Simulation summary

At the DFT (PBEsol) level, the monoclinic Pd₂AsTe (100) surface (space group P2₁/c, monoclinic) (thickness t = 8.1 Å) shows a vacuum work function of 4.63 eV.
According to DFT (PBEsol), the trigonal CoPtNi₂Si₅ (112̄0) surface (space group P3m1, trigonal) (thickness t = 5.6 Å) has a surface formation energy of 1.69 J/m2.
At the rVV10 level, a sheet of Sb2Te5 (space group C2/m) (2 layers) shows a cleavage energy E_cl of 0.42 J/m2.
At the HISS level, orthorhombic MgPb₂SSe₂ (space group Imm2, orthorhombic) shows a calculated electronic band gap of 1.16 eV.
According to MACE-MPA-0+D3(BJ) (machine-learned potential), Ca2AlBiO6 (space group P21/c) has a Hill-averaged shear modulus G_H of 74.73 GPa, a VRH-averaged elastic modulus E of 192.3 GPa, a VRH Poisson's ratio of 0.287, a longitudinal sound speed in the polycrystalline material of 6.608 km/s, a polycrystalline shear wave velocity of 3.614 km/s and a θ_D from elastic constants of 524.6 K.
At the MS-B86bl level, a (001) film of Sr2SbBr (about 10 Å thick ({100} on the underlying cubic axes), with As for the outermost Sb) shows a calculated E_g^dir of 1.379 eV.
According to HSE06 hybrid DFT, the tetragonal ScNiC₂ (100) surface (space group P4/nmm, tetragonal) (thickness t = 6.7 Å) (remark: doubtful: it includes the strain energy of another functional's geometry) has a surface formation energy of 2.14 J/m2.
According to HSE06 hybrid DFT, the monoclinic Sr₂AlGeP (010) surface (space group P2₁/m, monoclinic) (thickness t = 8.5 Å) has a calculated E_g^dir of 0.608 eV.
According to HSE06 hybrid DFT, the (100) surface of Ba2YO3F (space group P4/nmm) (4.3 Å film) has an average nearest-neighbor distance ⟨d_NN⟩ of 2.304 Å, a film thickness t from the outermost nuclear positions of 2.558 Å and a smallest interatomic separation of 2.115 Å.
According to SCAN+rVV10, the Nᵢ⁰ defect in monoclinic Y₆ScGaN₈ (space group P2/m, monoclinic) (32 atoms per supercell, pure elements as reference) (remark: doubtful: it includes the strain energy of another functional's geometry) has a ΔE_f of 1.58 eV.
At the r2SCAN meta-GGA level, the orthorhombic MgRuGa (100) surface (space group Amm2, orthorhombic) (thickness t = 10.5 Å) shows a surface formation energy of 1.38 J/m2.
According to HSE06 hybrid DFT, the Se_Te defect (4-fold site) in monoclinic Tl₂Te₃ (space group C2/m, monoclinic) (1/18 substitution) (remark: doubtful: it includes the strain energy of another functional's geometry) has an energy of substitution of 0.32 eV.